crystal; space group; case; method; remark; surface energy [J m⁻²]
InAu2La3Mg3; P-62m; (10-10) surface plane, 13.1 Å film; PBEsol; -; 1.1
AlCu2Ni; I-4m2; (100) surface plane, 7.2 Å film; MACE-MPA-0 (machine-learned potential); -; 1.7
BaAs2Te2Se6; P-1; (110) surface plane, 4.3 Å film; r2SCAN+SOC; doubtful: it includes the strain energy of another functional's geometry; 0.2
AlMn2; I4/mmm; (110) surface plane, 9.7 Å film; r2SCAN; -; 2.5
SnNb2O6; C2/c; (001) surface, 11.1 Å film; optPBE-vdW; doubtful: it includes the strain energy of another functional's geometry; 0.8
PtIrLaSi2; P4/nmm; (100) surface plane, 6.3 Å film; N12-SX; doubtful: it includes the strain energy of another functional's geometry; 2.0
ZnZr3N; Cmcm; (110) surface plane, 9.5 Å film; r2SCAN+rVV10; -; 2.4
SrBaSbI; R3m; (11-20) surface plane, 7.3 Å film; SevenNet-0 (machine-learned potential); -; 0.4
Sn4Cu2Ni; C2/m; (001) surface plane, 15.4 Å film; PBEsol; -; 0.8
ThLi2K2S4; C2/m; (010) surface plane, 6.2 Å film; r2SCAN; -; 0.8
AcOH; R-3m; (10-10) surface plane, 6.0 Å film; HSE06; doubtful: it includes the strain energy of another functional's geometry; 1.1
TaZrC; C2/m; (110) surface plane, 12.1 Å film; HSE06; doubtful: it includes the strain energy of another functional's geometry; 2.9
InCu3Au; Imma; (001) surface plane, 19.1 Å film; PET-MAD-S 1.6 (machine-learned potential); -; 1.2
Rh2Ta; Pnma; (001) surface plane, 16.5 Å film; PET-OMAD-S (machine-learned potential); -; 2.5
Co2PdGe2; P4/mbm; (101) surface plane, 8.8 Å film; PBEsol; -; 1.8
Ni5O8; C2/m; (100) surface plane, 13.5 Å film; r2SCAN+rVV10; not the ground state; 1.0
Cs2Se; Fdd2; (010) surface plane, 9.6 Å film; PET-OMAD-S (machine-learned potential); -; 0.1
AlTaB; Cmcm; (001) surface plane, 7.7 Å film; HISS; doubtful: it includes the strain energy of another functional's geometry; 2.7
rhombohedral BiBaO3; -; (11-20) surface plane, 9.3 Å film; vdW-DF2; doubtful: it includes the strain energy of another functional's geometry; 0.7
Ti2Se3; P21/m; (010) surface, 5.3 Å film; GAM; doubtful: it includes the strain energy of another functional's geometry; 0.4
Nb2SnBaO8; C2/m; (100) surface plane, 13.5 Å film; vdW-DF3-opt2; doubtful: it includes the strain energy of another functional's geometry; 1.6
GaInSSe; Pmn21; (100) surface plane, 11.7 Å film; LDA; doubtful: it includes the strain energy of another functional's geometry; 0.6
IrGeP; Pmn21; (010) surface plane, 10.8 Å film; optB86b-vdW; doubtful: it includes the strain energy of another functional's geometry; 2.3
Si2CGe; Fmm2; (100) surface, 7.0 Å film; r2SCAN; -; 1.2